## IrLa2Ni (R3m)
HSE06+D3(BJ) results
ΔE_f: -0.36 eV/atom

## CdLi2MgP2 (P-4m2)
LAK results
ΔE_f: -0.71 eV/atom

## Hg2SSe2TeZn2 (Pmm2)
HSE06 results
ΔE_f: -0.53 eV/atom

## cubic magnesium fluorozirconate
HSE06 results
ΔE_f: -3.89 eV/atom

## Cr7Mo (I4/mmm)
PET-OMat-S (machine-learned potential) results
ΔE_f: 0.04 eV/atom

## LiTi2Ir3 (P4/mmm)
LAK results
remark: doubtful: it includes the strain energy of another functional's geometry
ΔE_f: -0.90 eV/atom

## AuBa3Ca (Pm-3m)
vdW-DF-cx results
ΔE_f: -0.12 eV/atom

## MgY3N (Pmmm)
WC results
remark: doubtful: it includes the strain energy of another functional's geometry
ΔE_f: -0.75 eV/atom

## Co3IrNb2 (R-3m)
r²SCAN+rVV10 results
ΔE_f: -0.13 eV/atom

## CaLaSi4 (I-4m2)
GGA-PBEsol results
ΔE_f: -0.58 eV/atom

## Ge3Si7 (R3m)
LDA results
ΔE_f: 0.01 eV/atom

## Be2S3SeZn2 (Pm)
GGA-PBEsol results
ΔE_f: -0.86 eV/atom